Simulation summary

crystal	space group	system	functional	substitution energy [eV]
half-Heusler RuVSb	-	Mn_Ru defect, site fraction 1/8	PET-OMat-S (machine-learned potential)	0.40
PtCoIr2	P4mm, no. 99	Al_Co defect, site fraction 1/8	SevenNet-l3i5 (machine-learned potential)	-1.89